Simulation summary

DD-r2SCAN gives the point defect F_C in 4H-SiC (at the k site of the C sublattice, magnetization 1 μB (charge state 0) and 0 μB (charge state -1), metastable geometry in charge state -1) (remark: such barriers missed their lab check, and real ones can be far lower) an electron capture barrier Eb (classical, CCD, initial charge state q = 0) of 0.03 eV and a Marcus activation energy for electron capture by the defect in charge state 0 of 0.04 eV.
r2SCAN+rVV10 predicts that zincblende Al₀.₆₇Sc₀.₃₃N with 8.33% of the cations replaced by Mg and 8.33% of the anions by O (fully relaxed, single Al₂₈Sc₁₆Mg₄N₄₄O₄ SQS) has an effective coordination number (ECN) of Al of 4.0, an average bond distance of Al to its bonded neighbors of 1.909 Å, an effective coordination number (ECN) of Sc of 4.0, an average bond distance of Sc to its bonded neighbors of 2.066 Å, an effective coordination number (ECN) of Mg of 4.0 and an average bond distance of Mg to its bonded neighbors of 2.039 Å.
r2SCAN+rVV10 gives Hf₀.₅Zr₀.₅O₂ with the tetragonal P42/nmc structure (on a (111) polar-phase template at +1% epitaxial strain, in its own energetically favored orientation, one Hf₁₆Zr₁₆O₆₄ quasirandom configuration) an average AIM (Bader) charge of Hf of 2.74 e, an average AIM (Bader) charge of Zr of 2.70 e and an average AIM (Bader) charge of O of -1.36 e.
hybrid DFT (HSE06) gives interstitial Cl in Dy2O3 [Ia-3] (with the pure elements as reservoirs) (remark: a lower state may be missing; the guest's 4f shell is frozen; not checked against measurements) a formation energy (charge +1, Fermi level at VBM) of 1.77 eV.
ωB97X-D3(BJ) gives the first-order saddle point along the gas-phase silylation pathway from Si(CH₃)₄ + Si₂H₆ to CH₃Si(CH₃)₂SiH₃ + SiH₃CH₃ (singlet pathway) a length of the Si-C bond being cleaved of 2.15 Å, a Mayer bond order (MBO) of the Si–C bond being broken of 0.54, a length of the Si-Si bond being cleaved of 2.59 Å, a MBO of the breaking Si–Si bond of 0.55, an interatomic distance of the nascent Si-Si bond of 2.79 Å and a MBO(Si–Si) for the bond being formed of 0.38.
LAK on r2SCAN geometries predicts that an O atom (bonded to 1 In, 1 Ga and 2 Zn; to 1 In, 1 Ga and 1 Zn without the defect; 2.98 Å from the defect) at interstitial H (charge -1; as H on metal; nearest metals Ga at 1.6 Å, Zn at 2.1 Å, Zn at 3.0 Å, In at 3.2 Å and Zn at 3.3 Å) in amorphous oxide with a metal composition of In:Ga:Zn = 1:1:2 (remark: such values missed their lab check; a learned potential made the glass; usually not the lowest form at this charge; includes a lasting rearrangement of the glass) has a C_Q (e²qQ/h) of ¹⁷O of -3.40 MHz.
rev-vdW-DF2 gives the reaction CCHO* → CCO* + H* on Ru(10-15) (remark: this method missed its lab check) a barrier height from the adsorbed reactant to the transition state of 0.79 eV.
ωB97M-V//ωB97X-D3(BJ) gives the gas-phase dissociative electron attachment e⁻ + TaEtCl → TaCl + C2H5⁻ (remark: not checked against measurements; a ground state's spin is unsure) a thermochemical threshold at 0 K of 3.41 eV.
hybrid DFT (HSE06) predicts that interstitial F next to interstitial H in α-quartz SiO2 [P3221] (charge -1, spin 1/2, about C1 symmetry, nucleus: O with 2 Si at 1.57 to 1.68 Å, 2.43 Å from the atom with the most spin) (remark: this charge is never the stable one) has an oxygen-17 hyperfine interaction tensor eigenvalue closest to zero of 1.06 MHz, a ¹⁷O A-tensor eigenvalue of intermediate magnitude of 1.14 MHz, a largest-magnitude principal value of the ¹⁷O hyperfine tensor of -22.9 MHz and a core-polarisation term of the isotropic ¹⁷O HFCC of 6.35 MHz.
DFT (r2SCAN) predicts that Zn on N's site in WN [Pm-3m] (rich limits set by the pure elements or spontaneous vacancies, ignoring other compounds) (remark: not checked against measurements) has a heat of solution of bulk zinc at the W-rich limit of 2.41 eV and a heat of solution of bulk zinc at the N-rich limit of 3.37 eV.
r2SCAN+rVV10 predicts that the reaction 1/2 F2(g) → F(surface) on initially bare Al(110), after adsorbing 4.4 F per nm² (0.90 nm² cell) (remark: this method missed its lab check; a rebuilt layer, which a real surface needn't reach) has a mean ΔE_rxn from zero up to this coverage of -4.72 eV and a mean energy change of the reaction on going from 2.2 nm⁻² to this coverage of -4.91 eV.
RPBE//r2SCAN+rVV10 gives an inhibitor layer of butanethiol (bound by BuSH → C4H9S* + ½ H2) on bare Co(0001) surface (supercell area of 1.47 nm²) (remark: r2SCAN+rVV10 missed its lab check on layers' densities and losses) a number of molecules per unit area at saturation (until sites run out or further molecules gain over 1.5 eV less than the first) of 6.1 molecules per nm².
r2SCAN-D4//ωB97X-D3(BJ) gives the gas-phase dissociation Zr(OtBu)4 → Zr(OtBu)3 + OtBu (remark: not checked against measurements) a bond dissociation energy at 0 K of 4.79 eV.
ωB97M-V//ωB97X-D3(BJ) gives the gas-phase DEA channel CHF₂CF₂CH₂F + e⁻ → CHF₂CF₂CH₂⁻ (as loosely bound fragments) + F (parent molecule: 1,1,2,2,3-pentafluoropropane) (remark: not checked against measurements) a thermochemical threshold at 0 K of 2.61 eV.
PBE0-D3(BJ) on r2SCAN+rVV10 geometries predicts that the reaction Si-Si + H2O → Si-OH + H-Si of one molecule with one Si-Si bond in amorphous hydrogenated silicon-rich nitride (SiN:H) with 13 atomic percent hydrogen (simulation cell Si₅₂N₅₆H₁₆) (one site selected for a low-lying transition state, d(Si–Si) = 2.26 Å, attacked Si with 3 N and 1 Si neighbors, leaving Si with 3 N and 1 Si, ∠ at the latter = 96°, 109° and 122° from this bond) (remark: the same calculation in r2SCAN+rVV10 missed its lab check on reaction energies; the glass is a bond-switching model) has a product-state energy with the free molecule plus empty glass as the zero of energy (negative = more stable) of -1.18 eV.
DFT (r2SCAN) gives the point defect Cl_O in Cu₂O [Pn-3m] (global-minimum configuration found for each charge state) (remark: not checked against measurements) a lowest principal value of the force dipole tensor at defect charge q = +1, Fermi level at the top of the valence band (positive when it dilates the crystal) of 13.3 eV, an intermediate principal double-force moment of the defect (elastic dipole, positive = expansive), charge +1, Fermi level at the top of the valence band of 13.8 eV and a largest elastic dipole eigenvalue at charge +1, Fermi energy at the valence-band maximum (positive if the lattice expands) of 13.8 eV.
HISS gives the point defect Au_Ga in InGaZnO₄ [P2/m] (cation-ordered cell, M = 0 μB at charge 0, M = 1 μB at charge -1) (remark: such values missed their lab check) a PL band width W(0 K) for hole capture by the -1 state of 0.44 eV.
HSE06 on r2SCAN geometries gives a Zn atom (bonded to 4 O; 3.76 Å from the defect) at interstitial H (charge +1; as a hydroxyl; nearest metals Zn at 2.5 Å, In at 2.5 Å, Zn at 2.7 Å, In at 2.8 Å and Ga at 3.5 Å) in amorphous In-Ga-Zn oxide (In:Ga:Zn = 3:1:2) (remark: such values missed their lab check; a learned potential made the glass; includes a lasting rearrangement of the glass) a ⁶⁷Zn quadrupole coupling C_Q (eQV_zz/h) of -15.7 MHz.
hybrid DFT (HSE06) gives wurtzite-structure AlN containing 8.33 at.% gallium and 8.33 at.% gadolinium relative to total cations (zero external stress, random alloy modelled by one Al₄₀Ga₄Gd₄N₄₈ SQS, no domain walls) (remark: not checked against measurements) an e33 of 1.50 C m⁻², an e31 of -0.57 C m⁻², an e15 of -0.37 C m⁻² and an e31,eff of a substrate-clamped thin film of -1.08 C m⁻².
r2SCAN-D4/SMD//B3LYP-D4 gives neutral Si–O bond hydrolysis in Si(OH)₃–OSiH₃ (SiO₂ cluster model) in water (associative mechanism, in pure water, 6 extra water molecules treated explicitly) (remark: this method missed its lab check) a Δ‡G at 25 °C (greatest increase from the reactants or any preceding local minimum) of 67.3 kJ/mol and a log10(k_Eyring/s⁻¹) per bond at 25 °C in pure water of 1.0.
rev-vdW-DF2 gives the reaction SiF2N(CH3)2* → N(CH3)2* + SiF2* on Ru/Si-terminated CsCl-type RuSi(110) a r(N···Si) of the scissile bond in the transition structure of 2.71 Å, a modulus of the imaginary harmonic frequency of the transition structure on a rigid slab of 188 1/cm, a net Bader charge on the adsorbate in the activated complex of -0.45 e and a ΔZPE‡ (forward) of -0.08 eV.
HSE06 on r2SCAN geometries gives an O atom (neighbours Ga at 1.79 Å (which has 3 O), Ga at 1.82 Å (4 O), Zn at 2.08 Å (5 O); 3.11 Å from the defect) at an O vacancy holding one H (charge 0; as H on metal; the missing O was bonded to 2 Ga and 1 Zn; nearest metals Ga at 1.8 Å, Ga at 2.0 Å, Zn at 2.4 Å, Ga at 3.1 Å and Ga at 3.1 Å) in amorphous Ga-Zn oxide (Ga:Zn = 5:1) (remark: not checked against measurements; a learned potential made the glass; this form is never the stable one in HSE06) an oxygen-17 isotropic hyperfine coupling (HFC) of -8.7 MHz, an oxygen-17 principal hyperfine parameter A of smallest magnitude of 3.3 MHz, a ¹⁷O hyperfine coupling Ayy (intermediate-magnitude principal value) of 3.8 MHz and a largest-magnitude principal value of the ¹⁷O hyperfine tensor of -33.0 MHz.
ωB97M-V/C-PCM//B3LYP-D4 gives the aqueous oxidation of the Si-Si bond of Si(OSiH3)(SiH3)(OH)-SiH3 (a cluster model of silicon with oxygen) by H2O2 (1 M etchant, +3 explicit H2O, multi-step oxidation) (remark: this method missed its lab check) a Δ‡G at 25 °C (greatest increase from the reactants or any preceding local minimum) of 98.5 kJ/mol and a decadic logarithm of the Eyring–Polanyi rate per bond in s⁻¹ at 25 °C with etchant at 1 mol dm⁻³ of -4.5.
RPBE + defect scattering theory predicts that the point defect Fᵢ in Rh [Fm-3m] has a dilute-limit defect resistivity per at.% of 4.16 μΩ cm per at.%.